Simulation summary

Sn4Ni5CoZr4 [P-42m], double counting: fixed, kelvin: 600 by PBEsol+DMFT at 600 K with a fixed double counting → magnetic ions' share of the states at the poorer edge of the gap by DMFT, taken as 0 if there is no gap or a wide band sets it 0.0 %
IrCoMnZr [F-43m], double counting: fixed, kelvin: 600 by PBEsol+DMFT at 600 K with a fixed double counting → magnetic ions' share of the states at the poorer edge of the gap by DMFT, taken as 0 if there is no gap or a wide band sets it 0.0 %